Calculated properties

We ran r2SCAN+rVV10 on the reaction InH2* + F* → In vacancy + InH2F(g) at a top In atom (originally bonded to 6 F) on InF3(01-12) (1.17 nm² cell) (remark: not checked against measurements; a state may be metastable) and found that its desorption energy of the etch product is 3.32 eV. When an O atom (neighbours Ga at 1.87 Å (which has 4 O), Zn at 1.91 Å (3 O), Zn at 2.07 Å (4 O), Zn at 2.10 Å (4 O); 2.84 Å from the defect) at an O vacancy (charge +2; the missing O was bonded to 4 Zn; nearest metals Zn at 1.9 Å, Zn at 2.4 Å, Zn at 2.7 Å, Zn at 2.8 Å and Ga at 3.1 Å) in a-GaZnO (Ga:Zn = 1:5) is calculated with r2SCAN ΔSCF (remark: not checked against measurements; a learned potential made the glass; includes a lasting rearrangement of the glass; without the cell's charged background, about 0.2 eV higher per unit of positive charge), the core-level O 1s binding-energy shift (relative to its element's mean in the defect-free film) is 0.51 eV.